## SrMg$_2$Zn$_4$ (space group I4/mmm)
r2SCAN results
interband ε$_2$ at 3 eV: 9.4
interband ε$_2$ at 5 eV: 1.9

## Sr$_2$Pd$_3$Bi$_4$ (space group Fmmm)
r2SCAN+rVV10 results
interband ε$_2$ at 3 eV: 12
interband ε$_2$ at 5 eV: 7.1